{"compound": "NiRu8Zn7Sb8", "space_group": "Fm-3m", "method": "r²SCAN+rVV10", "bulk modulus [GPa]": 136}
{"compound": "Ti9Sc4C11", "space_group": "R-3m", "method": "r2SCAN", "bulk modulus [GPa]": 164}
{"compound": "CuNa4Cl5", "space_group": "C2/m", "method": "r2SCAN", "bulk modulus [GPa]": 24}
{"compound": "SrBiSbO6", "space_group": "P312", "method": "r²SCAN+rVV10", "bulk modulus [GPa]": 95}
{"compound": "In2GeTe", "space_group": "P-4m2", "method": "PBEsol", "bulk modulus [GPa]": 42}
{"compound": "H6O13N4", "space_group": "P-1", "method": "r²SCAN+rVV10", "bulk modulus [GPa]": 11}
{"compound": "BaGeSi3O9", "space_group": "P-6c2", "method": "r2SCAN", "bulk modulus [GPa]": 136}
{"compound": "Sc3O", "space_group": "P6322", "method": "r2SCAN", "bulk modulus [GPa]": 92}